* NiPdPt2Co4O8 (space group No. 12): DFT (PBEsol) density of states within about 0.4 eV of the Fermi level 0.382 states/eV per atom, spin polarisation near the Fermi level -1.89 %
* Hf5ZrTiN7 (space group No. 8): r2SCAN meta-GGA lattice constant a 5.512 Å, lattice constant b 3.183 Å, lattice constant c 18.25 Å
* PdSn (space group Pnma), (100) surface, 9.1 Å film: DFT (PBEsol) density of states within about 0.2 eV of the Fermi level 0.417 states/eV per atom
* ordered InP0.8Sb0.2 (100) (space group No. 119), 4.3 Å thin film: DFT (PBEsol) electron affinity 3.67 eV
* In3P2As (11-20) (space group No. 156), 8.3 Å thin film: revPBE+D3(BJ) (remark: doubtful: it includes the strain energy of another functional's geometry) surface energy 0.83 J/m²
* β-GaS (space group P63/mmc), neutral S-on-Ga antisite, 32-atom cell: DFT-LDA net spin moment of the cell 1 μB, largest spin moment on one atom 0.434 μB
* TaNbC (space group No. 156), neutral Nb vacancy (VNb), relative to the pure elements, supercell of 27 atoms: DFT (PBE) defect formation energy 4.79 eV
* ordered Ga0.8Al0.2As (space group No. 8): DFT (PBE) lattice constant a 7.024 Å, lattice constant b 4.074 Å, lattice constant c 16.71 Å, mean distance to the nearest neighbour 2.483 Å, mean distance from Ga to its 4 nearest neighbours 2.488 Å